First-principles data

Calculations on the gas-phase dissociation RuMeCl⁺ → RuCl + CH3⁺ with ωB97M-V//ωB97X-D3(BJ) (remark: not checked against measurements; unsure, as CCSD(T) disagrees) yield a dissociation energy (T = 0 K) of 3.62 eV.
With ωB97M-V//ωB97X-D3(BJ), we obtain for the gas-phase dissociation IrCp(PMe3)⁻ → Ir(PMe3)⁻ + Cp (remark: not checked against measurements; a ground state's spin is unsure) a dissociation energy (T = 0 K) of 4.03 eV.
With ωB97M-V//ωB97X-D3(BJ), we obtain for the gas-phase dissociation Nb(NtBu)Cl2⁻ → Nb(NtBu)Cl + Cl⁻ (remark: not checked against measurements; a ground state's spin is unsure) a dissociation energy (T = 0 K) of 3.07 eV.
Calculations on the dissociation of gaseous ReO3Br⁺ into ReO2Br and O⁺ with ωB97M-V//ωB97X-D3(BJ) (remark: not checked against measurements) yield a dissociation energy (T = 0 K) of 7.67 eV.
With ωB97M-V//ωB97X-D3(BJ), we obtain for the gas-phase dissociation Co(C2Me2)(CO)(NO)⁺ → Co(C2Me2)(CO) + NO⁺ (C2Me2: 2-butyne) (remark: not checked against measurements; far from the other functionals; spin-contaminated) a dissociation energy (T = 0 K) of 4.30 eV.
Calculations on the gas-phase dissociation MoF3Cl⁻ → MoF3⁻ + Cl with ωB97M-V//ωB97X-D3(BJ) (remark: not checked against measurements; a ground state's spin is unsure) yield a dissociation energy (T = 0 K) of 4.58 eV.
With ωB97M-V//ωB97X-D3(BJ), we obtain for loss of OH from gas-phase TiCl(OH)3⁺ to form TiCl(OH)2⁺ (remark: not checked against measurements) a dissociation energy (T = 0 K) of 1.87 eV.
Calculations on loss of NH2 from gas-phase SnF3(NH2)⁺ to form SnF3⁺ with ωB97M-V//ωB97X-D3(BJ) (remark: not checked against measurements) yield a dissociation energy (T = 0 K) of 2.76 eV.
With ωB97M-V//ωB97X-D3(BJ), we obtain for gas-phase fragmentation of the CFClBr⁻ anion to CFCl⁻ and atomic bromine (remark: not checked against measurements) a dissociation energy (T = 0 K) of 2.96 eV.
With ωB97M-V//ωB97X-D3(BJ), we obtain for the gas-phase dissociation InF3(NCMe)⁻ (in loosely held pieces) → InF3⁻ + MeCN (NCMe: acetonitrile) (remark: not checked against measurements) a dissociation energy (T = 0 K) of 0.61 eV.
Calculations on the gas-phase dissociation NiO2⁻ → NiO⁻ + O with ωB97M-V//ωB97X-D3(BJ) (remark: not checked against measurements; unsure, as CCSD(T) disagrees; a ground state's spin is unsure) yield a dissociation energy (T = 0 K) of 4.80 eV.
With ωB97M-V//ωB97X-D3(BJ), we obtain for loss of CO from gas-phase IrF(CO)⁺ to form IrF⁺ (remark: not checked against measurements) a dissociation energy (T = 0 K) of 2.28 eV.